Computed values

Task: estimate the r2SCAN+rVV10 result for C diffusion along the coincidence interface of Ir(111) with two sheets of graphene (matched at 13:16 surface cells, rotated by 13.9°, graphene strained by -0.5% and -0.5%) (remark: the same calculation in r2SCAN missed its lab check; an idealized interface).
Answer: excess energy of C on a substitutional site over the most favorable C configuration there 1.96 eV and energy of the C interstitial relative to the lowest-energy C configuration there 0.00 eV

Task: estimate the rev-vdW-DF2 on r2SCAN+rVV10 geometries result for one Si atom on unsupported defective graphene (single C vacancy) (remark: barely checked against measurements).
Answer: deepest-site energy with respect to the adsorbed atom on the undefected layer -7.79 eV

Task: estimate the r2SCAN ΔSCF on r2SCAN+rVV10 geometries result for a Si atom (in Cl3Si; bonded to 3 Cl, and to Cu of the surface) of reacted SiCl4 (split into Cl3Si (on Cu) and Cl (on Cu)) on adsorbate-free Cu (100) facet (0.99 nm⁻² coverage) (remark: not checked against measurements; other products may be lower).
Answer: XPS chemical shift of Si 2p3/2 vs. Si bonded to 4 Cl in SiCl₄(g) (adsorbate-free surface work function added) -4.03 eV, initial-state Si 2p3/2 binding energy shift (vs. Si bound to 4 Cl in gaseous SiCl₄, work function of the adsorbate-free surface added) -1.20 eV and final-state (FS) term of the Si 2p3/2 CLS (ref. Si bound to 4 Cl in SiCl₄ gas, adsorbate-free surface WF added) -2.83 eV

Task: estimate the r2SCAN-D4//ωB97X-D3(BJ) result for the pre-reactive complex for gas-phase ligand exchange between YCl₃ and SiH₂Cl₂ to form YHCl₂ and SiHCl₃ (spin-zero state) (remark: not checked against measurements).
Answer: ΔH(298 K) relative to separated reactants -60.1 kJ/mol

Task: estimate the rev-vdW-DF2 result for the reaction Si(CH3)3* → Si(CH3)2* + CH3* on Al/Cu-terminated θ-CuAl2(101).
Answer: stretched Si-C bond length in the TS geometry (bond breaking) 2.56 Å, abs(ν_imag) at the TS, rigid slab 187 1/cm, total net Bader charge of the adsorbed species in the TS geometry -0.34 e and ΔZPE‡ (forward) -0.05 eV

Q: What does HSE06 on r2SCAN geometries give for an O atom (bonded to 2 Ga and 1 Zn; 3.56 Å from the defect) at interstitial H (charge -1; as H on metal; nearest metals In at 1.8 Å, In at 1.9 Å, In at 3.1 Å, In at 3.3 Å and Ga at 3.4 Å) in amorphous InGaZnO_x (In/Ga/Zn molar ratio 3/1/1) (remark: such values missed their lab check; a learned potential made the glass; usually not the lowest form at this charge)?
A: The ¹⁷O quadrupole coupling constant (C_Q) is 6.31 MHz.

Q: What does ωB97M-V//ωB97X-D3(BJ) give for the product complex for the gas-phase ligand-exchange reaction AlF₃ + Ga(CH₃)₃ → Al(CH₃)F₂ + Ga(CH₃)₂F (spin-zero state) (remark: not checked against measurements)?
A: The ΔH(298 K) relative to separated reactants is -162.7 kJ/mol.

Q: What does RPBE//r2SCAN+rVV10 give for fluorinated α-Al₂O₃(0001) with 15.3 μ-F per nm², after adsorbing 2.9 HF/nm² (surface area of 1.37 nm² per cell) (remark: a rebuilt layer, which a real surface needn't reach)?
A: The vacuum level shift relative to the unmodified surface, referenced to the electrostatic potential deep in the slab is -0.08 eV.

Q: What does ωB97X-D3(BJ) give for the transition state of the gas-phase silylation Hf(N(CH3)2)3Cp + SiH4 → Hf(N(CH3)2)3(SiH3) + CpH (singlet path)?
A: The length of the breaking Hf–C bond is 2.69 Å, the MBO of the breaking Hf–C bond is 0.91, the length of the breaking H–Si bond is 2.16 Å, the MBO of the breaking H–Si bond is 0.22, the r(Hf–Si) for the bond being formed is 2.91 Å and the BO_Mayer(Hf–Si) of the forming bond is 0.65.

Task: estimate the r2SCAN result for iodine-doped In₂O₃ (Ia-3) containing 9.5×10²⁰ cm⁻³ of substitutional I_O (2.08% of that sublattice) (periodic charge-neutral doping, pristine r2SCAN lattice constants, SOC not included) (remark: not checked against measurements).
Answer: rms electron–impurity matrix element times supercell volume at momentum transfer 0.62 Å⁻¹, 1.21 eV from the band edge 32 eV Å³

Q: What does HSE06-D3(BJ) give for the band of the Al-O stretch of OH bonded to Al (mixed with the bend of OH bonded to Al; motion of the slab's own bonds; 4 modes per cell) at the reacting site before the step O-H* + HfCl4 → O-HfCl3* + HCl on AlN(10-10), with one OH on each top Al and one H on each top N (0.9 nm² cell)?
A: The intensity-weighted average harmonic wavenumber is 795 1/cm.

Task: estimate the optB88-vdW//rev-vdW-DF2 result for the conversion of surface-bound HCOOH to surface-bound COOH and one H adatom on Rh(111) with acac preadsorbed at an areal density of 1.3 nm⁻² (1.57 nm² cell, acac: acetylacetonate) (remark: not checked against measurements).
Answer: reaction energy with each species adsorbed separately -0.63 eV